{"compound": "orthorhombic Zr₄PN₂", "space_group": "Cmcm, orthorhombic", "method": "r2SCAN meta-GGA", "average volume of zirconium atoms by Bader partitioning [Å3]": 14.1, "average volume of phosphorus atoms by Bader partitioning [Å3]": 22.7, "average volume of nitrogen atoms by Bader partitioning [Å3]": 12.8}
{"compound": "AuSn2Te", "space_group": "R-3m", "method": "r²SCAN+rVV10", "average volume of gold atoms by Bader partitioning [Å3]": 26.2, "average volume of tin atoms by Bader partitioning [Å3]": 22.3, "average volume of tellurium atoms by Bader partitioning [Å3]": 33.8}